Formula & Symmetry & System & experiment & Functional & Remark & Theoretical direct band gap [eV] \\
\hline
ordered Ga$_{0.5}$Al$_{0.5}$N & Pmmn, #59 & [010]–[001] shear strain: +4.5% & - & DFT (PBEsol) & - & 2.108 \\
Tl$_{2}$BaTe$_{4}$ & P4/nbm, #125 & - & - & HSE06 hybrid DFT & - & 0.340 \\
ordered In$_{0.25}$Al$_{0.75}$Sb & Cm, #8 & - & - & HSE06 hybrid DFT & - & 1.618 \\
Al5AsSb4 & Imm2 & - & - & HSE06 hybrid DFT & - & 1.587 \\
InGa3As4 & Amm2 & - & In0.25Ga0.75As (alloy, F-43m): band gap = 1.18 eV (film, strained on GaAs, optical measurement) & HSE06 hybrid DFT & - & 0.848 \\
Ba2SrO3 & Immm & -3% uniaxial strain along [010] & - & HSE06 hybrid DFT & - & 3.251 \\
YCsSe$_{2}$ & R$\bar{3}$m, #166 & using the CsLaSe$_{2}$ cell parameters & - & HSE06 hybrid DFT & - & 3.417 \\
ordered CdS$_{0.6}$Se$_{0.2}$Te$_{0.2}$ & R3m, #160 & - & - & r2SCANh & - & 0.779 \\
In3GaAlSb5 & R3m & - & - & HSE12s+SOC & doubtful: the gap is so narrow that the bands may be crossed or inverted & 0.134 \\
ordered Si$_{0.5}$Ge$_{0.25}$Sn$_{0.25}$ & Pmm2, #25 & - & - & HISS & doubtful & 0.391 \\
Al3NP2 & P3m1 & at 20 GPa & - & r2SCAN meta-GGA & - & 0.637 \\
MgCa$_{2}$PAs & Cmc2$_{1}$, #36 & +0.8% biaxial strain parallel to (010) & - & HSE06 hybrid DFT & - & 2.270 \\